Calculated properties

- B2 IK: HSE06@PBE calculated lowest direct bandgap 4.520 eV; vs measured: IK (Fm-3m): band gap 6.34 eV